Simulation summary

Task: estimate the GGA-PBEsol result for ScTiMn4 (space group No. 216) (-2% biaxial strain in the (111) plane) (remark: without LO-TO splitting).
Answer: ω_max(Γ) 387 cm^-1

Q: What does r²SCAN give for Ca2TaNO3 (space group Cmcm) (on the lattice of Sr2TaNO3) (remark: without LO-TO splitting)?
A: The ω_max(Γ) is 1002 cm^-1.

Task: estimate the r²SCAN result for LiIBr2 (space group R-3m) (remark: without LO-TO splitting).
Answer: ω_max(Γ) 222 cm^-1

Task: estimate the GGA-PBEsol result for Pb4SbBiO (space group No. 107) (remark: without LO-TO splitting).
Answer: ω_max(Γ) 278 cm^-1

Q: What does HSEsol give for KIF2 (space group No. 194) (+3% biaxial strain in the (10-10) plane) (remark: without LO-TO splitting)?
A: The ω_max(Γ) is 480 cm^-1.

Task: estimate the MACE-MPA-0 (machine-learned potential) result for Mg2Pb3S5 (space group No. 166) (+2% uniaxial strain along [1-100]) (remark: without LO-TO splitting).
Answer: ω_max(Γ) 324 cm^-1

Task: estimate the GGA-PBEsol result for InGa2AlP4 (space group No. 111) (+1% biaxial strain in the (001) plane, other dimensions held) (remark: without LO-TO splitting).
Answer: ω_max(Γ) 408 cm^-1

Task: estimate the vdW-DF2 result for selenium (space group No. 12) (at 4 GPa) (remark: without LO-TO splitting).
Answer: ω_max(Γ) 164 cm^-1
Measurements on Se (trigonal selenium, P3121) at ambient pressure find a highest zone-centre phonon of 237 cm⁻¹ (single crystal, A1, Raman).